Simulation summary

G0W0@r²SCAN predicts that Ag2ZnSiTe4 (I-4) has a complexity factor of the electrons by G0W0 of 0.9, an electron mass by G0W0, in the lightest direction of 0.13 mₑ, an electron mass by G0W0, in the heaviest direction of 0.13 mₑ, an assured complexity factor of the electrons by G0W0 of 0.9 and an assured density-of-states mass of the electrons by G0W0 of 0.12 mₑ.
G0W0@r²SCAN predicts that In6WO12 (R-3) has a complexity factor of the electrons by G0W0 of 1, an electron mass by G0W0, in the lightest direction of 0.24 mₑ, an electron mass by G0W0, in the heaviest direction of 0.25 mₑ, an assured complexity factor of the electrons by G0W0 of 1 and an assured density-of-states mass of the electrons by G0W0 of 0.24 mₑ.
G0W0@r²SCAN gives Ba$_{3}$TiO$_{5}$ (I4/mcm) a complexity factor of the electrons by G0W0 of 1, an electron mass by G0W0, in the lightest direction of 0.94 mₑ, an electron mass by G0W0, in the heaviest direction of 1.61 mₑ, an assured complexity factor of the electrons by G0W0 of 0.9 and an assured density-of-states mass of the electrons by G0W0 of 1.23 mₑ.
G0W0@r²SCAN predicts that Ag$_{2}$In$_{2}$SeS$_{3}$ (C2) has a complexity factor of the electrons by G0W0 of 0.9, an electron mass by G0W0, in the lightest direction of 0.14 mₑ, an electron mass by G0W0, in the heaviest direction of 0.16 mₑ, an assured complexity factor of the electrons by G0W0 of 0.9 and an assured density-of-states mass of the electrons by G0W0 of 0.14 mₑ.
G0W0@r²SCAN predicts that K2Zn3SiAs4 (C222) has a complexity factor of the electrons by G0W0 of 1.6, an electron mass by G0W0, in the lightest direction of 0.18 mₑ, an electron mass by G0W0, in the heaviest direction of 1.91 mₑ, an assured complexity factor of the electrons by G0W0 of 1.6 and an assured density-of-states mass of the electrons by G0W0 of 0.36 mₑ.